Q: What does HSE06 give for a Si vacancy near the interface of Si3N4 on Si(001) (3.8 Å into the Si from interface 1, at a site bonded to 4 Si) (remark: one site in one model; a metastable level; includes a wider rearrangement of the stack; this method missed its lab check; includes rebonding)?
A: The vertical trap level E_T − E_V(Si) for charge +2 → +1 is 0.75 eV, the reorganisation energy released in charge state +1 after vertical charge transition from +2 is 0.58 eV, the vertical trap level E_T − E_V(Si) for charge +1 → +2 is -0.05 eV, the reorganisation energy released in charge state +2 after vertical charge transition from +1 is 0.22 eV and the configuration coordinate displacement ΔQ for the +2/+1 transition is 7.6 amu^½ Å.

Task: estimate the HSE06 result for the hydrogen interstitial (H_i) in the vicinity of the Si(001)–SiO2 interface (structural model 2) (interface 1, 1.1 Å deep in Si, 2 bonded Si neighbours when charged +1, 1 when charged -1) (remark: one site in one model; a metastable level; includes a wider rearrangement of the stack; this method missed its lab check; includes rebonding).
Answer: vertical trap level E_T − E_V(Si) for charge 0 → +1 0.48 eV, reorganisation energy released in charge state +1 after vertical charge transition from 0 0.40 eV and configuration coordinate displacement ΔQ for the +1/0 transition 2.8 amu^½ Å